DFT results

compound, symmetry, method, distance to the next valence band [eV]
Sr5OSe4, No. 79, r2SCAN+rVV10, 0.00
Ba2VN3, No. 63, DFT-r2SCAN, 0.07
NaHg2TcO4, No. 119, r2SCAN+rVV10, 2.36
Cs2RbBi2Cl9, P321, r2SCAN+rVV10, 0.86
NaMg4Os2H13, No. 194, DFT-r2SCAN, 0.00
GaPSe3S, No. 1, r2SCAN+rVV10, 0.54
C16H6O8Zn2, No. 15, r2SCAN+rVV10, 0.00
Th2NpN5, C2/c, DFT-r2SCAN, 0.02
Bi4O4ICl3, No. 99, r2SCAN+rVV10, 0.55
Sn2Sb2Te4S, P-3m1, r2SCAN+rVV10, 0.61
Rb2TiMoN4, I-4, DFT-r2SCAN, 0.00
TlCa2AcSe4, No. 10, r2SCAN+rVV10, 1.04
LiYSc4S8, R3m, DFT-r2SCAN, 0.00
Sb2Se3, R-3c, r2SCAN+rVV10, 0.47
SrCa2PdO5, No. 71, DFT-r2SCAN, 0.11
Cs2CdThO4, No. 10, DFT-r2SCAN, 0.00